DFT results

YPaO4 (#141); DFT (r2SCAN); net magnetic moment 0.00 μB per atom
Ni(BF4)F (#82); r2SCAN+U (remark: the magnetic order is undecided); net magnetic moment 0.29 μB per atom
ZnBe4Se5 (#5); r2SCAN+rVV10; net magnetic moment 0.00 μB per atom
Na3Ga3SiSe8 (#89); r2SCAN+rVV10; net magnetic moment 0.00 μB per atom
CuCrHfS4 (Imma); DFT (r2SCAN); net magnetic moment 0.00 μB per atom
Ba4HfO6 (#167); DFT (r2SCAN); net magnetic moment 0.00 μB per atom
KH4B5C2O8 (#28); DFT (r2SCAN); net magnetic moment 0.00 μB per atom
Fe2OsAl2 (I4/mmm); DFT (r2SCAN); net magnetic moment 0.00 μB per atom
LiLu2AgO4 (#164); r2SCAN+rVV10; net magnetic moment 0.00 μB per atom
K2HgCdF6 (#14); r2SCAN+rVV10; net magnetic moment 0.00 μB per atom
LiBe2BO4 (#121); DFT (r2SCAN); net magnetic moment 0.00 μB per atom
AuCu3-type LuPt3; DFT (r2SCAN); net magnetic moment 0.00 μB per atom
Cs2Y6Ge5Se7 (#1); DFT (r2SCAN); net magnetic moment 0.00 μB per atom
Ba2Be2Al2O7 (#149); DFT (r2SCAN); net magnetic moment 0.00 μB per atom
MgMoN2 (#194); HSEsol; net magnetic moment 0.00 μB per atom
CuSc7Zr8N16 (I4/mmm); DFT (r2SCAN); net magnetic moment 0.00 μB per atom